Within r²SCAN, TbFeGe2 (P21/m) is found to have a Vzz at the Fe nucleus of 3.21 ×10²¹ V/m² and an EFG asymmetry (Fe) of 0.37.
Within r²SCAN, Hf3Si (Pm-3m) is found to have a Vzz at the Hf nucleus of -20.5 ×10²¹ V/m², an EFG asymmetry (Hf) of 0.00, a Hf quadrupolar coupling magnitude of 1670 MHz, a highest-frequency Hf NQR line of 358 MHz and a Vzz at the Si nucleus of 0.00 ×10²¹ V/m².